Calculated properties

crystal, functional, ΔE(strain + steric) [eV per dimer], electron removal energy [eV]
Si–Si dimer with HO on the left atom and Br on the right, DFT-PBE, 0.03, 5.38
Si–Si dimer with H₃CO on the left atom and H on the right, DFT-PBE, 0.10, 4.00